Ir4Ca4SO13 (space group P1), closely spaced impurity pair by r²SCAN => density of electronic states g(E) within roughly 0.4 eV on either side of the Fermi level 0.634 states/eV per atom, E_int of the pair (< 0 for attraction) -0.345 eV
TiNaRb2F6 (space group Fm-3m) by r²SCAN => lattice parameter a 8.491 Å; vs measured: a = 8.53 Å (cubic elpasolite)